We ran PET-OMAD-S+D3(BJ) (machine-learned potential) on monoclinic Al4 As1 Ga2 P5 in Cm, #8 (+1% (001) biaxial strain) and found that its ΔE vs. the undeformed cell is 1.688 meV/atom and its average in-plane stress (tensile positive) is 1.346 GPa.

We ran r²SCAN+D3(BJ) on Ag15P4S16Cl3 in I-43d (-3% biaxial strain in the (110) plane) (remark: doubtful: the cells may differ in a second way, such as a distortion that only some of them made, so their differences needn't come from the stated change) and found that its ΔE vs. the undeformed cell is -0.264 meV/atom and its average in-plane stress (tensile positive) is -0.827 GPa.

When hexagonal Ba3 Nb2 O9 Sr1 in P63/mmc, #194 ((0001) biaxial strain, ε_∥ = +3%, ε_⊥ = 0) is calculated with DFT-r2SCAN, the ΔE vs. the undeformed cell is 18.66 meV/atom and the average in-plane stress (tensile positive) is 5.988 GPa.

We ran MACE-MPA-0 (machine-learned potential) on ε-Co in P4132, #213 (-2.4% (001) biaxial strain) and found that its ΔE vs. the undeformed cell is 13.42 meV/atom and its average in-plane stress (tensile positive) is -8.330 GPa.

We ran DFT-r2SCAN on cubic Cd1 F6 Mg1 Rb2 in Fm-3m, #225 ((001) biaxial strain, ε_∥ = +2%, ε_⊥ = 0) and found that its ΔE vs. the undeformed cell is 5.146 meV/atom and its average in-plane stress (tensile positive) is 3.115 GPa.

We ran PET-OMat-S (machine-learned potential) on AgCd in Pm-3m (+1.5% biaxial strain in the (001) plane) and found that its ΔE vs. the undeformed cell is 0.494 meV/atom and its average in-plane stress (tensile positive) is 0.299 GPa.

When Sc6RuTe2 in P-62m (-1.5% uniaxial strain along [1-100]) is calculated with DFT-PBEsol, the ΔE vs. the undeformed cell is 0.985 meV/atom and the uniaxial stress (+ tensile, − compressive) is -0.948 GPa.

We ran r²SCAN+rVV10 on Pb6SSeTe4 in Cm (-3% biaxial strain in the (100) plane, other dimensions held) and found that its ΔE vs. the undeformed cell is 25.25 meV/atom and its average in-plane stress (tensile positive) is -4.723 GPa.

We ran MACE-MPA-0 (machine-learned potential) on tetragonal Hf8 Ni1 Pd1 in P4/mmm, #123 (+2% axial strain along [110] at fixed cross-section) and found that its ΔE vs. the undeformed cell is 3.977 meV/atom and its uniaxial stress (+ tensile, − compressive) is 3.139 GPa.

When orthorhombic Au1 Ge2 Sr1 in Cmcm, #63 (-1% (001) biaxial strain) is calculated with MACE-MPA-0 (machine-learned potential), the ΔE vs. the undeformed cell is 1.106 meV/atom and the average in-plane stress (tensile positive) is -0.764 GPa.

When orthorhombic Au1 Ir5 in Cmmm, #65 (+2% (100) biaxial strain) is calculated with CHGNet 0.3.0 (machine-learned potential), the ΔE vs. the undeformed cell is 6.552 meV/atom and the average in-plane stress (tensile positive) is 3.198 GPa.

We ran PET-OMat-S (machine-learned potential) on tetragonal Ga1 Ge1 Pt6 in I-42m, #121 (+1.6% (001) biaxial strain) and found that its ΔE vs. the undeformed cell is 3.870 meV/atom and its average in-plane stress (tensile positive) is 2.086 GPa.

When cubic Gd1 Zn2 in Fd-3m, #227 (under uniaxial strain of +1% in the [110] direction) is calculated with PET-OMat-S (machine-learned potential), the ΔE vs. the undeformed cell is 0.501 meV/atom and the uniaxial stress (+ tensile, − compressive) is 0.831 GPa.

When ZrS2 in P63mc (+1% biaxial strain in the (0001) plane) is calculated with MACE-MPA-0+D3(BJ) (machine-learned potential), the ΔE vs. the undeformed cell is 2.325 meV/atom and the average in-plane stress (tensile positive) is 1.619 GPa.

We ran PET-MAD-S 1.6+D3(BJ) (machine-learned potential) on alpha-N in Pa-3 (+2.25% shear strain between [001] and [110]) and found that its ΔE vs. the undeformed cell is -0.889 meV/atom and its τ is 0.001 GPa.

When monoclinic Ni1 O4 V1 in C2/m, #12 (+3% axial strain along [010] at fixed cross-section) is calculated with DFT-PBEsol (remark: doubtful), the ΔE vs. the undeformed cell is 8.889 meV/atom and the uniaxial stress (+ tensile, − compressive) is 8.175 GPa.

We ran DFT-r2SCAN on monoclinic Ca3 Hf1 O8 Sr3 in C2/m, #12 (under uniaxial strain of -1% in the [001] direction) and found that its ΔE vs. the undeformed cell is 0.868 meV/atom and its uniaxial stress (+ tensile, − compressive) is -1.587 GPa.

When Ba2CdAs2 in Ibam (+4.5% shear strain between [001] and [010]) is calculated with DFT-r2SCAN, the ΔE vs. the undeformed cell is 3.186 meV/atom and the τ is 0.689 GPa.

When C15 NbCo2 (under uniaxial strain of -1.5% in the [001] direction) is calculated with DFT-PBEsol, the ΔE vs. the undeformed cell is 2.515 meV/atom and the uniaxial stress (+ tensile, − compressive) is -4.370 GPa.

When triclinic Cl7 I1 Mo2 O2 in P1, #1 (-1.5% (100) biaxial strain) is calculated with rev-vdW-DF2, the ΔE vs. the undeformed cell is 2.241 meV/atom and the average in-plane stress (tensile positive) is -0.851 GPa.

We ran DFT-r2SCAN on cubic Al1 Nb1 O6 Sr2 in Fm-3m, #225 (+3% (001) biaxial strain) and found that its ΔE vs. the undeformed cell is 21.04 meV/atom and its average in-plane stress (tensile positive) is 8.967 GPa.

When rhombohedral Ba2 Bi1 Br1 in R-3m, #166 (-3% (0001) biaxial strain) is calculated with DFT-PBEsol, the ΔE vs. the undeformed cell is 9.183 meV/atom and the average in-plane stress (tensile positive) is -1.184 GPa.

We ran rVV10 on nevskite (BiSe) (under uniaxial strain of +0.75% in the [1-100] direction) and found that its ΔE vs. the undeformed cell is 0.153 meV/atom and its uniaxial stress (+ tensile, − compressive) is 0.319 GPa.

We ran MACE-MPA-0 (machine-learned potential) on B2 NiMn in Pm-3m (-0.5% biaxial strain in the (001) plane) and found that its ΔE vs. the undeformed cell is 0.246 meV/atom and its average in-plane stress (tensile positive) is -0.609 GPa.